First-principles data

compound, case, functional, remark, result
bare AlN (10-10) substrate, "surface Al atom (bonded to 4 N, and to Al of the adsorbate; 1.1 Å below the adsorbate-free surface's top heavy atom) beside reacted AlCl3 (split into AlCl2 (on Al and N) and Cl (on Al)), adsorbed at an areal density of 1.08/nm²", PBEsol ΔSCF on r2SCAN+rVV10 geometries, "its lab check passed, but had no case like this; its calibration, in a metal, may not carry over; other products may be lower", "core-level Al 2p3/2 binding energy (from the vacuum level of the adsorbate-free surface, calibrated to one measured line) 77.74 eV"
bare RuAl(110), "surface Al atom (bonded to 6 Ru and 3 Al, and to N of the adsorbate; level with the adsorbate-free surface's top heavy atom) beside adsorbed atomic N, coverage 1.00 per nm²", r2SCAN ΔSCF on r2SCAN+rVV10 geometries, "its lab check passed, but had no case like this; its calibration, in a metal, may not carry over", "core-level Al 2p3/2 binding energy (from the Fermi level, calibrated to one measured line) 72.21 eV"
pristine surface of amorphous Al2O3, "surface Al atom (bonded to 5 O; 2.4 Å below the adsorbate-free surface's top heavy atom) beside intact adsorbed HfCl4, adsorbed at an areal density of 0.90/nm²", r2SCAN ΔSCF on r2SCAN+rVV10 geometries, "its lab check passed, but had no case like this; one small patch, and a learned potential made the glass; its calibration, in a metal, may not carry over; at best metastable, as a reacted form is lower", "core-level Al 2p3/2 binding energy (from the vacuum level of the adsorbate-free surface, calibrated to one measured line) 80.32 eV"
pristine aluminum (111) substrate, "surface Al atom (bonded to 9 Al, and to W of the adsorbate; level with the adsorbate-free surface's top heavy atom; Al-Al 2.76 to 2.86 Å, Al-adsorbate W 2.55 Å) beside reacted WF6 (split into F5W (on Al) and F (on Al)), adsorbed at an areal density of 0.91/nm²", RPBE ΔSCF on r2SCAN+rVV10 geometries, "its lab check passed, but had no case like this; other products may be lower", "core-level Al 2p3/2 binding energy (from the Fermi level, calibrated to one measured line) 72.25 eV; core-level Al 2p3/2 binding-energy shift (relative to the substrate's own line) -0.39 eV"
bare NiAl (110) substrate, "surface Al atom (bonded to 6 Ni and Al, and to 2 F of the adsorbate; 0.3 Å above the adsorbate-free surface's top heavy atom) beside reacted SF4 (split into S (on Al and Ni), 2 × F (on Al and Ni) and 2 × F (on Al)), adsorbed at an areal density of 1.08/nm²", RPBE ΔSCF on r2SCAN+rVV10 geometries, "its lab check passed, but had no case like this; its calibration, in a metal, may not carry over; other products may be lower", "core-level Al 2p3/2 binding energy (from the Fermi level, calibrated to one measured line) 73.41 eV"
amorphous SiO2 with 4.1 OH groups/nm², "Al atom (bonded to 2 C and Cl, and to O of the surface) of intact adsorbed AlMe2Cl, adsorbed at an areal density of 0.69/nm²", r2SCAN ΔSCF on r2SCAN+rVV10 geometries, "its lab check passed, but had no case like this; one small patch, and a learned potential made the glass; the surface is metastable, as it has a lower form; its calibration, in a metal, may not carry over", "core-level Al 2p3/2 binding energy (from the vacuum level of the adsorbate-free surface, calibrated to one measured line) 78.85 eV"
"β-Si3N4(0001) (6.0 NH2/nm², 6.0 NH/nm²)", "Al atom (in AlClH2N; bonded to N and Cl, and to 3 N of the surface) of the adsorbed product of the step N-AlMeCl* + NH3 → N-AlCl(NH2)* + CH4 (earlier: AlMe2Cl monomer binds at N-H and loses Me as CH4), adsorbed at an areal density of 0.67/nm²", PBEsol ΔSCF on r2SCAN+rVV10 geometries, "its lab check passed, but had no case like this; its calibration, in a metal, may not carry over; the product may have lower forms", "core-level Al 2p3/2 binding energy (from the vacuum level of the adsorbate-free surface, calibrated to one measured line) 77.40 eV"
gaseous chlorodimethylaluminium (AlMe2Cl), "Al atom (bonded to 2 C and Cl), free molecule", r2SCAN ΔSCF on r2SCAN+rVV10 geometries, "its lab check passed, but lacked some of these elements; its calibration, in a metal, may not carry over", "core-level Al 2p3/2 binding energy (from the vacuum level, calibrated to one measured line) 80.45 eV"